DFT results

SrPd<sub>2</sub>InSn, (100) surface slab, approximately 9 Å thick, indexed in the unit cell of the ordered structure / DFT-r2SCAN / electronic density of states near the Fermi level (within about 0.2 eV) 0.560 states/eV per atom